formula	space group	case	functional	remark	result
Ga3Al3NAs5	Pmm2	neutral Ga vacancy (site 1 of 3), 24-atom cell	LDA	doubtful: the moment doesn't fit the electron count, so bands are partly filled on this k-mesh	net spin magnetic moment per cell 1.128 μB; largest atomic spin magnetic moment 0.493 μB
ordered AlP$_{0.2}$As$_{0.8}$	#160	neutral Al vacancy (site 5 of 5), calculated in a cell of 30 atoms	PBEsol+D3	doubtful: the moment doesn't fit the electron count, so bands are partly filled on this k-mesh	net spin magnetic moment per cell 0.687 μB; largest atomic spin magnetic moment 0.412 μB
ordered Ga$_{0.25}$Al$_{0.75}$As	#38	neutral Al-on-As antisite defect (next to 4 Al), calculated in a cell of 32 atoms	PBEsol	doubtful: the moment doesn't fit the electron count, so bands are partly filled on this k-mesh	net spin magnetic moment per cell 1.284 μB; largest atomic spin magnetic moment 0.116 μB
beta-N$_4$Si$_3$	-	C on the N site (site 1 of 2), dopant: C, 6.25%	r²SCAN	-	net spin magnetic moment per cell 1 μB; largest atomic spin magnetic moment 0.391 μB
ordered Ge$_{1.5}$Si$_{1.5}$N$_4$	#174	neutral N self-interstitial, calculated in a cell of 28 atoms	PBE+D3(BJ)	-	net spin magnetic moment per cell 1 μB; largest atomic spin magnetic moment 0.492 μB
C3Si	P-4m2	neutral C vacancy (next to 2 C and 2 Si), under +1% of biaxial strain in the (001) plane, 32-atom cell	HSE06	doubtful	net spin magnetic moment per cell 0.000 μB
LiNbO3-type MnO$_3$Sn	-	Ge on the Sn site, 1 out of 8	r²SCAN	-	net spin magnetic moment per cell 0.009 μB; largest atomic spin magnetic moment 4.078 μB
La$_3$O$_6$Y	#8	N on the O site (site 5 of 6), dopant: N, 8.33%	PBE	-	net spin magnetic moment per cell 1 μB; largest atomic spin magnetic moment 0.238 μB
ordered MgSe$_{0.75}$Te$_{0.25}$	#8	Sb on the Se site (site 1 of 3), doped with 8.33% Sb, biaxially strained by -1.5% in the (001) plane ({10-11} in parent hexagonal indices)	r²SCAN+rVV10	-	net spin magnetic moment per cell 1 μB; largest atomic spin magnetic moment 0.283 μB
HfZrSeS3O2	-	As substituting for O (next to 1 S) in a sheet, under -2% of biaxial strain in its plane, 25% As	PBE	doubtful: the moment doesn't fit the electron count, so bands are partly filled on this k-mesh	net spin magnetic moment per cell 0.500 μB; largest atomic spin magnetic moment 0.123 μB
Al$_2$GaO$_6$Sc	#146	neutral Ga vacancy, calculated in a cell of 40 atoms	PBEsol	-	net spin magnetic moment per cell 3 μB; largest atomic spin magnetic moment 0.421 μB
γ-Ba$_4$O$_9$Ta$_2$	#176	neutral Ba vacancy (site 2 of 3), calculated in a cell of 30 atoms	LDA	-	net spin magnetic moment per cell 2 μB; largest atomic spin magnetic moment 0.191 μB